DFT results

Ga3Al3N5As (P3m1) | hybrid DFT (HSE06) | theoretical band gap: 0.0 eV